First-principles data

Task: estimate the DFT-LDA result for the (100) surface of LiCdPSe4 [I-4] (9.3 Å film).
Answer: calculated band-gap energy 2.0 eV

Task: estimate the HSEsol result for Sr$_{5}$Bi$_{3}$ [No. 193].
Answer: density of states N(E) averaged over approximately E$_{F}$ ± 0.4 eV 0.238 states/eV per atom

Q: What does DFT (PBEsol) give for a (100)-oriented surface of Pd$_{5}$Au$_{7}$ [No. 12] (19.3 Å thick film)?
A: The calculated band-gap energy is 0.0 eV.

Task: estimate the MACE-MPA-0+D3(BJ) (machine-learned potential) result for NaAgAl$_{2}$Se$_{4}$ [No. 82].
Answer: volume 25 Å3/atom

Task: estimate the MACE-MPA-0 (machine-learned potential) result for Ga$_{13}$Pb$_{2}$As$_{12}$Sb$_{3}$ [No. 8] (pair in the far arrangement).
Answer: pair association energy (negative favors association) -0.051 eV

Q: What does DFT (PBEsol) give for RhPt [No. 129]?
A: The density of states N(E) averaged over approximately E$_{F}$ ± 0.4 eV is 1.482 states/eV per atom.

Task: estimate the DFT (PBEsol) result for Au substituting for Cu in MgCuIn4 [I4/mcm] (1 in 4).
Answer: substitution energy -0.8 eV

Task: estimate the PET-OMat-S (machine-learned potential) result for the (110) surface of TiTaIr2 [P4/mmm] (4.1 Å film).
Answer: surface energy 2.4 J m-2